Calculated properties

fluorinated monoclinic HfO2(-111) surface at a F coverage of 18.3 nm⁻², reaction Hf(tfac)* + 3 F* → Hf vacancy + HfF3(tfac)(g) (tfac = trifluoroacetylacetonate) at a top Hf atom (originally bonded to 6 F; already out on the surface, 6.3 Å from its lattice site), 1.31 nm² cell of a rebuilt version of the surface / rev-vdW-DF2//r2SCAN+rVV10 (remark: not checked against measurements; the surface has many rebuilt forms, and lower ones may exist; the surface is metastable, as it has a lower form) / desorption energy of the etch product: 2.73 eV